ordered In0.125Ga0.875P (I-4m2), point defect Ge_{P} (next to 4 Ga), 1 in 16 | TASK (remark: doubtful) | total magnetization of the cell: 0.223 μB | largest atomic spin magnetic moment: 0.066 μB